Crystal & Space group & System & Theory & Remark & Result \\
\hline
InGaAl2P4 & Cm, No. 8 & -4.5% equibiaxial strain in (001), other strain components zero & PBEsol & - & hole effective mass (harmonic mean over directions) 0.303 m_0; ΔE vs. the undeformed cell 57.16 meV atom⁻¹; mean in-plane stress (negative in compression) -10.28 GPa \\
ZrPtS$_{4}$ & P2/m & - & PBE+D3(BJ) & - & hole effective mass (harmonic mean over directions) 0.530 m_0 \\
ZrGeSi2O8 & C2 & - & PBEsol & doubtful & hole effective mass (harmonic mean over directions) 3.122 m_0 \\
YGe$_{2}$NbO$_{8}$ & I$\bar{4}$ & uniaxially strained by -2% along [100] & PBEsol & - & hole effective mass (harmonic mean over directions) 1.341 m_0; ΔE vs. the undeformed cell 3.491 meV atom⁻¹; axial stress under uniaxial loading (tensile positive) -4.993 GPa \\
γ-HMnO$_{2}$ & - & [100]–[010] shear strain: +2.25% & r2SCAN & - & hole effective mass (harmonic mean over directions) 2.851 m_0; maximum local spin moment 3.684 μB; ΔE vs. the undeformed cell 0.950 meV atom⁻¹; shear stress component 1.562 GPa \\
Ge$_{2}$HfTiO$_{6}$ & Amm2 & - & LDA+U & - & hole effective mass (harmonic mean over directions) 0.696 m_0 \\
Mg2C & Fm-3m & -3.6% uniaxial strain along [001] & r²SCAN+D4 & - & hole effective mass (harmonic mean over directions) 0.431 m_0; ΔE vs. the undeformed cell 17.25 meV atom⁻¹; axial stress under uniaxial loading (tensile positive) -11.93 GPa \\
Mo$_{4}$SSe$_{7}$ & Cm & at 1 GPa & PBE+D3(BJ) & - & hole effective mass (harmonic mean over directions) 0.866 m_0 \\